Calculated properties

At the HSE06 level, K2ScTlI6 (potassium scandium thallium iodide) in R3, #146 shows a calculated band gap of 3.2 eV. According to DD-RSH-CAM, 8H-ZnS (under biaxial strain of +0.8% in the (11-20) plane) has a calculated band gap of 4.0 eV. Experiment gives unstrained ZnS (8H, P63mc) a band gap of 3.83 eV. At the HSE06 level, SrO2 (strontium oxide) in Cmcm, #63 (fixed CaO2 cell) shows a calculated band gap of 4.7 eV. According to HSE12s, beta-Sn has a calculated band gap of 0.0 eV. When it is measured, the band gap is 0 eV (a metal, no gap). At the HSE06+D3(BJ) level, NbOClBr2 in C2, #5 (-0.8% uniaxial deformation along [100]) shows a calculated band gap of 3.2 eV. According to HSE06, HfZn3 intermetallic in P6_3/mmc, #194 has a calculated band gap of 0.0 eV. At the HSE06 level, Sc2SnP (scandium tin phosphide) in R-3m, #166 shows a calculated band gap of 0.0 eV. At the HSE06 level, ordered Ga0.5Al0.5BP2 in Amm2, #38 (fixed GaAlB2As4 cell) shows a calculated band gap of 1.8 eV. At the vdW-DF3-opt1 level, ZrVNb2N4 in Pmm2 shows a calculated band gap of 0.0 eV. At the HSE12s level, Nb2V3Al intermetallic in R-3m, #166 (under biaxial strain of +1.2% in the (11-20) plane) shows a calculated band gap of 0.0 eV. At the HSE06+D3(BJ) level, 2H-WSe2 ([11-20]–[0001] shear strain: +1.5%) shows a calculated band gap of 1.5 eV. When unstrained WSe2 (2H, P63/mmc) is measured, the band gap is 1.2 eV (bulk, indirect). At the HSE06 level, Ra2ZrSnO6 (radium zirconium tin oxide) in Fm-3m, #225 (biaxially strained by +2% in the (001) plane, cell otherwise fixed) shows a calculated band gap of 5.0 eV. At the WC level, CdZn2SSe2 in Imm2, #44 shows a calculated band gap of 1.3 eV. At the r2SCAN+rVV10 level, ordered Co5Si0.5Ge0.5 in C2/m, #12 shows a calculated band gap of 0.0 eV. According to HSE06, V2MoO8 in Cmm2 (-1% biaxial strain in the (001) plane) has a calculated band gap of 2.3 eV. According to LAK, Pb4CGe3 in P-4m2, #115 (biaxially strained by +3% in the (001) plane, cell otherwise fixed) has a calculated band gap of 0.0 eV.